* TiSi$_{2}$ (titanium disilicide) [Cmcm], H$_{\mathrm{i}}$ defect, another low-lying interstitial site, hydrogen adjacent to 2 silicon and 2 titanium atoms, 1.56 Å from the nearest silicon position in the perfect crystal: r²SCAN (remark: rough, from a coarse k-mesh) relaxation volume ΔV$_{rel}$ 3.1 Å³
* InGaZnO4 [P2/m], Zn on In's site, with its cations ordered, in its lowest form at each charge: HSE06 (remark: not checked against measurements) charge-state -1 relaxation volume, Fermi level pinned to the valence band edge -4.7 Å³, Ω$_{rel}$ for q = -1 with E$_{F}$ at the conduction-band minimum -8.4 Å³, formation energy shift per percent of tensile biaxial (001) strain, q = -1, at E$_{F}$ = E$_{V}$ 30 meV/%, strain coefficient of the formation energy for uniaxial stress along [100], tension positive, charge state q = -1, E$_{F}$ = VBM 26 meV/%
* beta-silicon nitride, O$_{\mathrm{N}}$-V$_{\mathrm{N}}$ associate, in the energetically most favorable arrangement on its migration route: r²SCAN (remark: a rival form or path lies close; the pair may not be bound; not checked against measurements) charge-state +2 relaxation volume, Fermi level pinned to the valence band edge -2.0 Å³, Ω$_{rel}$ for q = +2 with E$_{F}$ at the conduction-band minimum 2.6 Å³
* β-gallium(III) oxide, B$_{\mathrm{Ga}}$-V$_{\mathrm{Ga}}$ associate, in the energetically most favorable arrangement on its migration route: HSE06 (remark: a rival form or path lies close; not checked against measurements) charge-state -3 relaxation volume, Fermi level pinned to the valence band edge 2.2 Å³, Ω$_{rel}$ for q = -3 with E$_{F}$ at the conduction-band minimum -20.1 Å³
* MgO (magnesia), P$_{\mathrm{O}}$ defect, most stable geometry for each charge state: r²SCAN (remark: not checked against measurements) charge-state +1 relaxation volume, Fermi level pinned to the valence band edge 19.2 Å³, Ω$_{rel}$ for q = +1 with E$_{F}$ at the conduction-band minimum 29.0 Å³
* W [Im-3m], Cd on W's site: r²SCAN (remark: the same calculation in PBEsol missed its lab check) relaxation volume ΔV$_{rel}$ 2.7 Å³, slope of the defect formation energy versus biaxial strain in the (110) plane (tensile positive) -63 meV/%, formation energy change per unit tensile strain under [100] uniaxial stress -25 meV/%
* 4H-silicon carbide, Au$_{\mathrm{Si}}$ defect, most stable geometry for each charge state: HSE06 (remark: not checked against measurements) charge-state -1 relaxation volume, Fermi level pinned to the valence band edge 9.3 Å³, Ω$_{rel}$ for q = -1 with E$_{F}$ at the conduction-band minimum 8.9 Å³, formation energy shift per percent of tensile biaxial (001) strain, q = -1, at E$_{F}$ = E$_{V}$ -134 meV/%, strain coefficient of the formation energy for uniaxial stress along [100], tension positive, charge state q = -1, E$_{F}$ = VBM -53 meV/%
* B20 CoSi [P213], Al on Co's site: r²SCAN (remark: not checked against measurements) relaxation volume ΔV$_{rel}$ 6.9 Å³, slope of the defect formation energy versus biaxial strain in the (001) plane (tensile positive) -132 meV/%, formation energy change per unit tensile strain under [100] uniaxial stress -48 meV/%
* monoclinic HfO2 [P21/c], Ru on Hf's site, in its lowest form at each charge: DD-r2SCAN (remark: not checked against measurements) charge-state -1 relaxation volume, Fermi level pinned to the valence band edge 1.3 Å³, Ω$_{rel}$ for q = -1 with E$_{F}$ at the conduction-band minimum 0.0 Å³
* Si (silicon), Ti$_{\mathrm{i}}$ defect, in the energetically most favorable arrangement on its migration route: r²SCAN (remark: this method missed its lab check) charge-state +1 relaxation volume, Fermi level pinned to the valence band edge 8.7 Å³, Ω$_{rel}$ for q = +1 with E$_{F}$ at the conduction-band minimum 5.9 Å³
* ordered Hf$_{0.5}$Zr$_{0.5}$O$_{2}$ [Pc], N$_{\mathrm{O}}$-Si$_{\mathrm{Hf}}$ associate, alloy with ordered site occupancies, energetically preferred defect structure taken separately for each charge: r²SCAN (remark: not checked against measurements) charge-state +3 relaxation volume, Fermi level pinned to the valence band edge -1.5 Å³, Ω$_{rel}$ for q = +3 with E$_{F}$ at the conduction-band minimum 4.8 Å³, formation energy shift per percent of tensile biaxial (001) strain, q = +3, at E$_{F}$ = E$_{V}$ -55 meV/%, strain coefficient of the formation energy for uniaxial stress along [100], tension positive, charge state q = +3, E$_{F}$ = VBM -25 meV/%
* CuAu-I ordered In$_{0.5}$Ga$_{0.5}$As [P$\bar{4}$m2], V$_{\mathrm{As}}$-V$_{\mathrm{Ga}}$ associate, alloy with ordered site occupancies, energetically preferred defect structure taken separately for each charge: r²SCAN (remark: not checked against measurements) charge-state -2 relaxation volume, Fermi level pinned to the valence band edge -28.2 Å³, Ω$_{rel}$ for q = -2 with E$_{F}$ at the conduction-band minimum -58.9 Å³, formation energy shift per percent of tensile biaxial (001) strain, q = -2, at E$_{F}$ = E$_{V}$ 203 meV/%, minimum strain derivative of the defect formation energy over orientations, uniaxial tension along [100] of the tetragonal cell, charge state -2, Fermi level at the VBM 40 meV/%, max. dE_f/dε over orientations (uniaxial stress ∥ [100], tetragonal cell, tensile ε > 0, q = -2, E$_{F}$ = E$_{VBM}$) 160 meV/%